Simulation summary

r2SCAN predicts that an O vacancy holding one H (charge 0; as H on metal; the missing O was bonded to 1 Ga and 2 Zn; nearest metals Zn at 1.7 Å, Ga at 1.8 Å, Zn at 2.1 Å, Zn at 3.1 Å and Zn at 3.2 Å) in amorphous indium gallium zinc oxide with an atomic ratio of In:Ga:Zn = 1:1:4 (remark: not checked against measurements; a learned potential made the glass; it may ionize in a larger cell; this form is never the stable one in HSE06) has a standard deviation of the whole ESR pattern from In, Ga and H hyperfine splittings of 109.3 mT, a standard deviation of the whole ESR pattern from In, Ga and H hyperfine splittings (without the nucleus that adds most) of 17.2 mT and a participation ratio of the spin (as a share of a cell of about 160 atoms) of 0.036.
PBEsol at r2SCAN's lattice gives O on As's site next to Si on Ga's site in zinc-blende GaAs [F-43m] (charge 0, Cs symmetry, local vibrational mode: the highest of 4, shared by the defect's O and Si) a harmonic wavenumber (64-site cell, one k-point) of 841 cm-1.
r2SCAN-D4/SMD//B3LYP-D4 with no outer waters gives [Mn(H2O)6]^3+ + C2H3O2^- <=> [Mn(C2H3O2)(H2O)5]^2+ + H2O (aqueous) (ligand, in any protonation state: acetate) (remark: the same calculation in ωB97M-V/SMD missed its lab check; the method's mean absolute error on like measurements is 10.1 log units) a log10 of the binding constant at 25 °C of 21.1.
r2SCAN+rVV10 predicts that the polar Pca2₁ phase of ZrO2 with 6.25 cat.% Pr and compensating vacancies on 1.56% of O sites (all stresses relaxed to zero, one SQS model Zr30Pr2O63, homogeneous (not domain-wall) switching with polar and spacer layers swapped) (remark: 4f levels left out) has a volume per cation site (at the transition state) of 34.54 Å³ and a theoretical band gap (at the transition state) of 3.9 eV.
HSE06 on r2SCAN geometries gives an O atom (neighbours Zn at 1.98 Å (which has 4 O), In at 2.18 Å (5 O), In at 2.23 Å (6 O), Zn at 2.24 Å (3 O); 3.2 Å from the defect) at an O vacancy (charge 0; the missing O was bonded to 3 Zn; nearest metals Zn at 1.5 Å, Zn at 1.7 Å, Zn at 1.7 Å, Zn at 2.9 Å and Zn at 3.2 Å) in amorphous indium zinc oxide with an atomic In:Zn ratio of 1:2 (remark: such values missed their lab check; a learned potential made the glass) a quadrupole coupling C_Q of ¹⁷O of 2.22 MHz and a field-gradient asymmetry η of 0.41.
r2SCAN predicts that an O atom (bonded to 1 In and 3 Zn; 3.33 Å from the defect) at interstitial H (charge -1; as H on metal; nearest metals Ga at 1.8 Å, In at 1.9 Å, Ga at 2.6 Å, In at 2.8 Å and Zn at 3.5 Å) in a-InGaZnO4 obtained at a quenching rate of 3 K ps⁻¹ (remark: not checked against measurements; a learned potential made the glass; usually not the lowest form at this charge; includes a lasting rearrangement of the glass; without the cell's charged background, about 0.2 eV higher per unit of positive charge; with the core hole its sign may differ) has an initial-state O 1s binding-energy shift (relative to its element's mean in the defect-free film) of 0.03 eV and an initial-state O 1s binding-energy shift (relative to the same atom without the defect) of 0.04 eV.
PBE0-D3(BJ)//ωB97X-D3(BJ) predicts that the gas-phase protolysis GeH3NH2 + NH3 → GeH2(NH2)2 + H2 (remark: the same calculation in ωB97M-V missed its lab check on activation energies) has an activation enthalpy at 298 K (from separated reactants, singlet path) of 164.4 kJ/mol.
HSE06 predicts that H interstitial in amorphous In-Sn-Zn-O (In:Sn:Zn = 3:1:2) (site with 2 In neighbours, averaged over 5 sites) (remark: a learned potential made the glass; not checked against measurements; in r2SCAN it would probably ionise first at some sites; a larger cell would probably lower r2SCAN's barrier at some sites) has a lowest single-hop barrier (charge -1, H moves among the metals) of 0.97 eV.
PBEsol gives a single tantalum adatom at an A-type step, with its square microfacet, on Ti(0001) (remark: the same calculation in r2SCAN+rVV10 missed its lab check on metal adatoms; the adatom is metastable, as it's lower once it enters or rearranges the surface) an adsorption energy at the step's foot, from the free atom (negative if bound) of -7.743 eV.
transition-state theory on r2SCAN+rVV10 with PBEsol's prefactor predicts that a single Bi adatom at a B step (with a triangular microfacet) of Hf(0001) (remark: this method missed its lab check on barriers; the slab's magnetism may be an artefact; only a scale, as the barrier is under 3 kT) has a rate per path of hopping on the terrace (250 °C) of 8.6e+10 s⁻¹ and a rate per path of hopping on the terrace (400 °C) of 1.5e+11 s⁻¹.
HSE06 predicts that near-interface N_O in an a-SiO2/a-InGaZnO4 stack (site with 1 Ga, 1 In and 1 Zn neighbors in amorphous InGaZnO4, 2.5 Å away from interface 1) (remark: one site in one model; a metastable level; a nearby site is lower; a lower state of another sort isn't counted; includes a wider rearrangement of the stack; not converged with the cell's size; this method missed its lab check) has a transition level above valence band of amorphous InGaZnO4 (+3/+2) of 1.31 eV, a transition level below conduction band of amorphous InGaZnO4 (+3/+2) of 1.31 eV, a transition level above valence band of amorphous SiO2 (+3/+2) of 1.68 eV and a transition level below conduction band of amorphous SiO2 (+3/+2) of 5.79 eV.
r2SCAN+rVV10//rev-vdW-DF2 predicts that the reaction TiCpCl* → TiCl* + (Cp)* on Si/Ti-terminated Ti5Si3(0001) (remark: this method puts whole depositions too far uphill; run without spin, with rev-vdW-DF2's change with spin added; the program warned about an electronic state) has a reaction energy (each species adsorbed separately) of 0.42 eV.
RPBE//rev-vdW-DF2 predicts that the reaction MoH2Cp2(g) + 2/3 H2(g) → Mo(s) + 10/3 CH3CCH(g) (remark: this method missed its lab check, putting depositions too far uphill) has an electronic reaction energy of 3.44 eV, a reaction free energy with each gas at 1 bar (200 °C) of 1.62 eV, a reaction free energy with each gas at 1 bar (300 °C) of 1.24 eV and a reaction free energy with each gas at 1 bar (400 °C) of 0.85 eV.
HISS + one-dimensional multiphonon theory with HSE06 coupling gives a Sb substitutional on Y in cubic Y2O3 (Y site, CN = 6 (O), d_avg = 2.28 Å, M = 0 μB (q = 0), 1 μB (q = -1), metastable at q = 0) (remark: one charge is never the lowest (negative U); the carrier changes its orbital on the way; one vibration describes it poorly; from an extrapolated curve; such values missed their lab check badly, and real capture can be far faster) a direct multiphonon capture cross-section at 300 K (electron capture at charge 0) of 2.6e-17 cm².
HISS + transition-state theory with a kT/h prefactor gives a •Si≡O_3 centre near the Si(001)/SiO2 interface (model 3) (3.6 Å into the amorphous SiO2 from interface 2, total charge 0, reaction: Si-H + NH3 → Si-NH2 + H2) (remark: one path at one site in one model; an end point may not be fully relaxed; the reactants have a lower arrangement; not checked against measurements) a log10 of the zero-point-corrected forward rate per second (at 125 °C) of -4.7 and a log10 of the zero-point-corrected forward rate per second (at 400 °C) of 2.7.
ωB97M(2) with measured sublimation enthalpies and rev-vdW-DF2's formation energy of the solid predicts that the formation of solid Mo5Si3 via 5 Mo(CO)6(g) + 3/2 Si2H6(g) → Mo5Si3(s) + 30 CO(g) + 9/2 H2(g) (remark: the same calculation in ωB97M-V missed its lab check) has a reaction enthalpy at 298 K of 11.30 eV.